DFT results

Within DFT-LDA, K₂SbBr₅ (#5) is found to have a hole mass (harmonic mean over directions) of 1.325 m_e. AlCdScO₄ (#160) was studied in r2SCAN meta-GGA (remark: doubtful), where its hole mass (harmonic mean over directions) equals 2.850 m_e. Within DFT (PBEsol), Ca₄SeSF₄ (#65) is found to have a hole mass (harmonic mean over directions) of 0.773 m_e, a shear modulus (Hill average) of 25.35 GPa, a Young's modulus (Hill average) of 67.48 GPa, a highest zone-centre vibration of the computed cell of 405.1 cm⁻¹, an energy of mixing from Ca2SeF2 and Ca2SF2 in the I4/mmm structure of 3.184 meV/atom and a Poisson's ratio (Hill average) of 0.331. Within MN12-L, ordered LiMg₀.₇₅Zn₀.₂₅As (#215) is found to have a hole mass (harmonic mean over directions) of 0.331 m_e. CuLaO₂ (#194) was studied in r2SCAN meta-GGA (remark: doubtful: two programs disagree under PBEsol), where its hole mass (harmonic mean over directions) equals 2.095 m_e. Within DFT (PBEsol), MgCd₆Te₇ (#160) is found to have a hole mass (harmonic mean over directions) of 0.187 m_e, a shear modulus (Hill average) of 13.75 GPa, a Young's modulus (Hill average) of 37.05 GPa, an elastic constant C11 of 62.89 GPa and an elastic constant C12 of 31.49 GPa. Rb₃Cs₃Cl₂Br₄ (#5) was studied in vdW-DF2 (remark: doubtful), where its hole mass (harmonic mean over directions) equals 1.848 m_e. LaH₂Br (#166) was studied in SCAN+rVV10, where its hole mass (harmonic mean over directions) equals 0.558 m_e. Within r2SCAN meta-GGA, BiAg₂NaBr₃Cl₃ (#1) (remark: doubtful) is found to have a hole mass (harmonic mean over directions) of 1.787 m_e. Within r2SCAN meta-GGA, ordered Hg₀.₂₅Zn₀.₇₅S₀.₂₅Se₀.₇₅ (#8) is found to have a hole mass (harmonic mean over directions) of 0.262 m_e. Within AM05, In2S2Te (I41md) is found to have a hole mass (harmonic mean over directions) of 2.180 m_e. Within MS-PBEl, ordered Sn₀.₂₅Ge₀.₅Si₀.₂₅O₂ (#12) is found to have a hole mass (harmonic mean over directions) of 1.379 m_e. Ge₂LaNbO₆ (#146) was studied in vdW-DF-C09, where its hole mass (harmonic mean over directions) equals 1.960 m_e. Within HSE06 hybrid DFT, HgCPN (#11) is found to have a hole mass (harmonic mean over directions) of 0.801 m_e. Within r2SCAN meta-GGA, K6B2SbAsP2 (P1) is found to have a hole mass (harmonic mean over directions) of 1.160 m_e, a highest zone-centre vibration of the computed cell of 1061 cm⁻¹ and an energy of mixing from K6B2AsP3 and K6B2Sb3As in the P1 structure of 0.118 meV/atom. Within DFT-LDA, ZnBr3 (C2) is found to have a hole mass (harmonic mean over directions) of 1.841 m_e.